Computed values

Crystal	Space group	Case	Theory	Result
intermetallic Nb₆InSn	Pm-3	+1% uniaxial strain along [001]	optB88-vdW	density of states N(E) averaged over approximately E_F ± 0.2 eV 1.491 states/eV per atom
Hg₄ZnSe₂Te₃	R3m	-3% biaxial strain in the (11-20) plane	PBEsol	cell volume per atom 30.0 Å³ per atom